Simulation summary

Within r²SCAN, Al diffusion along the Σ9 (114)[1-10] symmetric tilt grain boundary in fcc Cu (remark: this method missed its lab check; may depend on the cell's width) is found to have an activation energy in the easiest direction minus the bulk value of -0.35 eV and an activation energy in the easiest direction minus the bulk value, plus the segregation energy of -0.44 eV.